HSE06+D3(BJ) gives a nanosheet of magnesium iodide a valence band maximum below the vacuum level of 7.1 eV.
HSE06@PBE predicts that a nanosheet of tungsten disulfide has a valence band maximum below the vacuum level of 6.0 eV.
PW91 gives a HfVO₄(010) slab [Pc] (9.9 Å film) a valence band maximum below the vacuum level of 4.6 eV.
GGA-PBE predicts that a (010) slab of sinoite (disilicon dinitride oxide) (11.1 Å film) has a valence band maximum below the vacuum level of 6.6 eV.
HSE06@PBE predicts that a zinc oxide(100) slab [P4₂/mnm] (8.3 Å film) has a valence band maximum below the vacuum level of 7.2 eV. In experiments on ZnO (P63mc), the ionisation energy is 7.92 eV.
GGA-PBEsol gives the (100) surface of stishovite (SiO2) [P42/mnm] (12.6 Å film) a valence band maximum below the vacuum level of 8.5 eV. In the lab, SiO2 (amorphous) shows an ionisation energy of 9.4 eV.
LDA predicts that an In₃P₂As(112̄0) slab [P3m1] (6.2 Å film) has a valence band maximum below the vacuum level of 5.3 eV.
GGA-PBE gives the (100) surface of BiSi2TaO8 [I-4m2] (3.4 Å film) a valence band maximum below the vacuum level of 6.6 eV.
HSE06 predicts that a film, in (112̄0) orientation, of AlBAs₂ (about 9 Å thick ({110} on the underlying cubic axes), with P for the outermost As) has a valence band maximum below the vacuum level of 5.4 eV.
RPBE gives a GaAl₅P₂As₄(010) slab [Cm] (6.0 Å film) a valence band maximum below the vacuum level of 5.1 eV.
r2SCAN+rVV10 predicts that a nanosheet of HfPtSSe₃ [Pm] (1 layer) (remark: doubtful) has a valence band maximum below the vacuum level of 5.6 eV.
GGA-PBEsol gives a TiWO₅(100) slab [Pmn2₁] (5.7 Å film) a valence band maximum below the vacuum level of 7.1 eV.
HSE06@PBE predicts that an yttrium tantalate(100) slab [P2₁] (15.5 Å film) has a valence band maximum below the vacuum level of 8.0 eV.
PBE+D3(BJ) predicts that a Cs₃BrI₂(100) slab [Cmmm] (12.6 Å film) has a valence band maximum below the vacuum level of 4.8 eV.
PBE0@PBE predicts that a nanosheet of In₃Ga₅Se₈ [Cm] (2 layers) (remark: doubtful) has a valence band maximum below the vacuum level of 6.2 eV.
LDA predicts that a Sn₃SSe₂(101̄0) slab [P3̄m1] (10.8 Å film) has a valence band maximum below the vacuum level of 4.8 eV.